{"compound": "IrAsS4", "space_group": "C2/m", "system": "valence-band holes", "method": "r2SCAN with spin–orbit coupling", "remark": "The undoped crystal's own electrons and holes change the coefficient by 10 μV/K or more up to 10¹⁹ per cm³ at 600 K and up to 10²⁰ at 900 K, and the second set's often at heavier doping and lower temperature too. Those values, of which some even have their sign reversed, hang on the gap, and on giving electrons and holes the same relaxation time. r2SCAN usually makes a gap too narrow. HSE06 gives these bands a gap of 0.91 eV", "S at carrier concentration 1e+18 cm⁻³ and T = 600 K [uV/K]": -88, "S at carrier concentration 1e+19 cm⁻³ and T = 600 K [uV/K]": 381, "S at carrier concentration 1e+20 cm⁻³ and T = 600 K [uV/K]": 348, "S at carrier concentration 1e+21 cm⁻³ and T = 600 K [uV/K]": 162}
{"compound": "AgTaF6", "space_group": "P-31c", "system": "valence-band holes", "method": "r2SCAN with spin–orbit coupling", "remark": "The holes are so heavy that they may hop rather than move in bands, which the calculation assumes", "S at carrier concentration 1e+18 cm⁻³ and T = 600 K [uV/K]": 855, "S at carrier concentration 1e+19 cm⁻³ and T = 600 K [uV/K]": 656, "S at carrier concentration 1e+20 cm⁻³ and T = 600 K [uV/K]": 458, "S at carrier concentration 1e+21 cm⁻³ and T = 600 K [uV/K]": 258}
{"compound": "HfP2O6F2", "space_group": "P-3m1", "system": "holes", "method": "r2SCAN with spin–orbit coupling", "S at carrier concentration 1e+18 cm⁻³ and T = 600 K [uV/K]": 718, "S at carrier concentration 1e+19 cm⁻³ and T = 600 K [uV/K]": 519, "S at carrier concentration 1e+20 cm⁻³ and T = 600 K [uV/K]": 321, "S at carrier concentration 1e+21 cm⁻³ and T = 600 K [uV/K]": 128}
{"compound": "Nd2BiN", "space_group": "P4/nmm", "system": "holes", "method": "r2SCAN with spin–orbit coupling", "remark": "The undoped crystal's own electrons and holes change the coefficient by 10 μV/K or more up to 10²⁰ per cm³ at 300 K, up to 10²¹ at 600 K and up to 10²¹ at 900 K, and the second set's often at heavier doping and lower temperature too. Those values, of which some even have their sign reversed, hang on the overlap, and on giving electrons and holes the same relaxation time. r2SCAN can close a real gap. In the DFT code and without spin-orbit coupling, HSE06 gives these bands no gap", "S at carrier concentration 1e+18 cm⁻³ and T = 600 K [uV/K]": 3, "S at carrier concentration 1e+19 cm⁻³ and T = 600 K [uV/K]": 4, "S at carrier concentration 1e+20 cm⁻³ and T = 600 K [uV/K]": 13, "S at carrier concentration 1e+21 cm⁻³ and T = 600 K [uV/K]": 48}
{"compound": "Ca4SiN4", "space_group": "P21/c", "system": "valence-band holes", "method": "HSE06 with spin–orbit coupling", "S at carrier concentration 1e+18 cm⁻³ and T = 600 K [uV/K]": 747, "S at carrier concentration 1e+19 cm⁻³ and T = 600 K [uV/K]": 549, "S at carrier concentration 1e+20 cm⁻³ and T = 600 K [uV/K]": 351, "S at carrier concentration 1e+21 cm⁻³ and T = 600 K [uV/K]": 156}
{"compound": "B6As", "space_group": "R-3m", "system": "n-type carriers", "method": "r2SCAN with spin–orbit coupling", "S at carrier concentration 1e+18 cm⁻³ and T = 600 K [uV/K]": -579, "S at carrier concentration 1e+19 cm⁻³ and T = 600 K [uV/K]": -382, "S at carrier concentration 1e+20 cm⁻³ and T = 600 K [uV/K]": -196, "S at carrier concentration 1e+21 cm⁻³ and T = 600 K [uV/K]": -66}
{"compound": "Ba5Si8O21", "space_group": "C2/c", "system": "n-type carriers", "method": "r2SCAN with spin–orbit coupling", "S at carrier concentration 1e+18 cm⁻³ and T = 600 K [uV/K]": -484, "S at carrier concentration 1e+19 cm⁻³ and T = 600 K [uV/K]": -289, "S at carrier concentration 1e+20 cm⁻³ and T = 600 K [uV/K]": -112}
{"compound": "BiInSe3", "space_group": "Cmc21", "system": "valence-band holes", "method": "r2SCAN with spin–orbit coupling", "remark": "The undoped crystal's own electrons and holes change the coefficient by 10 μV/K or more up to 10¹⁸ per cm³ at 900 K, and the second set's often at heavier doping and lower temperature too. Those values hang on the gap, and on giving electrons and holes the same relaxation time. r2SCAN usually makes a gap too narrow. HSE06 gives these bands a gap of 1.15 eV", "S at carrier concentration 1e+18 cm⁻³ and T = 600 K [uV/K]": 652, "S at carrier concentration 1e+19 cm⁻³ and T = 600 K [uV/K]": 456, "S at carrier concentration 1e+20 cm⁻³ and T = 600 K [uV/K]": 268, "S at carrier concentration 1e+21 cm⁻³ and T = 600 K [uV/K]": 106}